gas-phase reaction NbF4(OEt) → NbF4 + OEt
functional: a collision-limit estimate on PBE0-D3(BJ)
remark: not checked against measurements
log10 of an upper bound on the high-pressure rate constant in s⁻¹ at 200 °C: -21.2
log10 of an upper bound on the high-pressure rate constant in s⁻¹ at 300 °C: -14.0
log10 of an upper bound on the high-pressure rate constant in s⁻¹ at 400 °C: -9.0

Br-doped β-Ga2O3 (C2/m, 2.78% of O sites substituted, 1.6×10²¹ cm⁻³), periodic array of neutral dopants, site beside 3 Ga (1 of them tetrahedral), at the undoped r2SCAN lattice, no spin-orbit coupling
functional: TASK on r2SCAN geometries
remark: not checked against measurements; forms that distort the whole host were lower
zone-folding-corrected Fermi velocity ratio v_F(doped)/v_F(undoped band): 0.99
fraction of spectral weight remaining in the unfolded band at the Fermi surface (FS): 91 %
relative Br weight in the band's Fermi-surface states: 1.4 %
replaced-atom character of the undoped band at the Fermi surface: 1.4 %

Br⁻ formation from gaseous ReBr4 by electron-induced ion-pair dissociation, leaving ReBr3⁺
functional: CCSD(T)//ωB97X-D3(BJ)
remark: not checked against measurements
thermodynamic threshold (T = 0 K): 7.36 eV

F-terminated amorphous Al2O3 (7.2 F nm⁻²), Al atom (bonded to 2 C, and to F of the surface) of intact adsorbed AlMe3, adsorbate coverage of 0.90 per nm²
functional: HSE06 ΔSCF on r2SCAN+rVV10 geometries
remark: its lab check passed, but had no case like this; one small patch, and a learned potential made the glass; the surface is metastable, as it has a lower form; partly dissociated, with a bond stretched by over 18%; at best metastable, as a reacted form is lower; a bond of the surface opens
XPS chemical shift of Al 2p3/2 from the substrate component: -0.51 eV

non-polar Pbcn phase of HfO2 with 12.5% of the cations replaced by La and 3.12% of the O sites vacant for charge compensation, stress-free, Hf28La4O62 SQS supercell, one configuration
functional: r2SCAN+rVV10
remark: not checked against measurements
pseudocubic short-axis length: 5.081 Å
intermediate axis length of the pseudocubic unit cell: 5.172 Å
pseudocubic long-axis length: 5.426 Å

SiH4 adsorbed on bare GaAs(110), coverage 0.74 per nm², intact
functional: r2SCAN+rVV10
min. d(H–Ga), adsorbate H to surface Ga: 2.10 Å
largest-magnitude change in Si-H bond length on adsorption (signed): 0.028 Å

scission of surface-bound CF3C(O)O into surface-bound CF3 and CO2 on Rh(111)
functional: harmonic transition-state theory on RPBE//rev-vdW-DF2
log10 k_fwd (s⁻¹) at 200 °C: -10.0
log10 k_fwd (s⁻¹) at 300 °C: -5.9
log10 k_fwd (s⁻¹) at 400 °C: -3.1
log₁₀(k_−1/s⁻¹), reverse step, per site with θ = 1 for each reacting adsorbate, T = 300 °C: -10.1

reaction chain-C6* → 2 CCC* on Al-terminated γ-TiAl(110), chain-C6: a chain of bare carbon atoms
functional: rev-vdW-DF2
r‡(C–C), breaking bond: 2.10 Å
imaginary frequency of the transition state (magnitude, rigid slab): 400 1/cm
transition-state net Bader charge of the adsorbate: -5.67 e
ZPE correction to the forward barrier: -0.06 eV